Simulation summary

With DFT-PBEsol, we obtain for La1 Li1 Si3 in I4mm, #107 (keeping the LaRhSi3 lattice) a c-axis resistivity scaling figure of merit (ρ_0λ) of 44.55 10⁻¹⁶ Ω m².
Calculations on Al2Ge in I4/mcm (on the lattice of Hf2Ge) with DFT-PBEsol yield a c-axis resistivity scaling figure of merit (ρ_0λ) of 5.960 10⁻¹⁶ Ω m².